Simulation summary

intermetallic LaCu₂ (space group P6/mmm, no. 191), -1.5% equibiaxial strain in (112̄0)
functional: PBE+D3
mean density of states in a window of roughly ±0.2 eV centred on EF: 0.587 states/eV per atom
average vF: 5.463 10⁵ m/s

Mn2Co3Ni3 (space group Pmm2), +6.75% shear strain between [100] and [001]
functional: GGA-PBE
mean density of states in a window of roughly ±0.2 eV centred on EF: 1.453 states/eV per atom
spin polarisation in the vicinity of the Fermi level: 20.15 %
largest local magnetic moment (spin contribution): 2.328 μB

Bi₂ZrHfICl, atomically thin sheet
functional: rev-vdW-DF2
mean density of states in a window of roughly ±0.2 eV centred on EF: 0.522 states/eV per atom

Ag3Cu3Sn2 (space group Pmm2), +0.75% biaxial strain in the (001) plane
functional: revPBE+D3(BJ)
mean density of states in a window of roughly ±0.2 eV centred on EF: 0.255 states/eV per atom

Fe2CoPd (space group P4/mmm)
functional: revTPSS
mean density of states in a window of roughly ±0.2 eV centred on EF: 0.621 states/eV per atom
average vF: 3.767 10⁵ m/s
spin polarisation in the vicinity of the Fermi level: -56.82 %
largest local magnetic moment (spin contribution): 2.850 μB

intermetallic PtCuSn₂ (space group P3̄m1, no. 164)
functional: GGA-PBEsol
mean density of states in a window of roughly ±0.2 eV centred on EF: 0.358 states/eV per atom
average vF: 9.484 10⁵ m/s

Sc₂YBN₄ (space group I4̄m2, no. 119)
functional: GGA-PBEsol
remark: doubtful
mean density of states in a window of roughly ±0.2 eV centred on EF: 0.057 states/eV per atom

Au2BiCl (space group R3m)
functional: GGA-PBE
mean density of states in a window of roughly ±0.2 eV centred on EF: 0.327 states/eV per atom
average vF: 5.258 10⁵ m/s

cobalt manganese arsenide CoMnAs₂ (space group Pmn2₁, no. 31), at a pressure of 12 GPa
functional: GGA-PBE
mean density of states in a window of roughly ±0.2 eV centred on EF: 0.744 states/eV per atom
spin polarisation in the vicinity of the Fermi level: -62.34 %
largest local magnetic moment (spin contribution): 1.075 μB

GeZn₂PSb (space group P4mm, no. 99)
functional: vdW-DF-cx
mean density of states in a window of roughly ±0.2 eV centred on EF: 0.321 states/eV per atom

MoSi2-type Ni₂Ta, at a pressure of 5 GPa
functional: WC
mean density of states in a window of roughly ±0.2 eV centred on EF: 0.439 states/eV per atom
average vF: 4.196 10⁵ m/s

CaMgMn2Bi4 (space group Pmm2), at 6 GPa
functional: LDA (VWN)
mean density of states in a window of roughly ±0.2 eV centred on EF: 0.556 states/eV per atom
largest local magnetic moment (spin contribution): 3.135 μB